Computed values

r2SCAN meta-GGA run on IrSi in Pnma, Br migration by the interstitial mechanism, at rest Br takes a site of Si and pushes that atom out, at the highest saddle for diffusion along [010], Br next to 4 Si and 4 Ir, host Si displaced off the lattice sites finished: shortest Br-Si interatomic distance = 2.31 Å, shortest Br-Ir interatomic distance = 2.37 Å, d(Br–V_Si) with the vacancy at the nearest ideal Si site = 1.39 Å, jump length of Br = 1.70 Å